Simulation summary

crystal & space group & system & functional & remark & result \\
\hline
gas-phase dissociative electron attachment e⁻ + ZnCl(Me-amd) → Zn(Me-amd)⁻ (rearranged) + Cl & - & Me-amd: N,N'-dimethylacetamidinato & ωB97M-V//ωB97X-D3(BJ) & not checked against measurements & thermochemical onset at 0 K 3.33 eV \\
Ta & Im-3m & randomly placed Al atoms on Ta sites, 3.0 per 100 lattice sites, atoms at rest, averaged over directions & LDA + Kubo-Greenwood on PBEsol geometries & not checked against measurements & residual electrical resistivity 15.8 μΩ·cm; residual electrical resistivity normalized by defect concentration 5.3 μΩ cm per % of sites \\
cubic Ge & No. 227 & [11-2] shear on (111) at fixed hydrostatic p = 8 GPa, other σ_ij relaxed, σ and ε taken with respect to the unsheared state at p & r2SCAN & - & strain perpendicular to the slip plane at a shear strain of 1.4% 0.0 %; strain perpendicular to the slip plane at a shear strain of 3.5% 0.0 %; strain perpendicular to the slip plane at a shear strain of 7% 0.1 %; strain perpendicular to the slip plane at a shear strain of 10.5% 0.1 %; strain perpendicular to the slip plane at a shear strain of 14% 0.2 %; strain perpendicular to the slip plane at a shear strain of 17.5% 0.2 % \\
t-ZrO2:Mn (P42/nmc) with 3.12% Mn on the cation sublattice and 1.56% charge-compensating V_O on the O sublattice & - & relaxed lattice parameters and positions (zero stress), one Zr31MnO63 SQS, no configurational averaging & LDA & the same calculation in r2SCAN+rVV10 missed its lab check & energy referenced to the polar Pca21 structure 0.9 meV per formula unit \\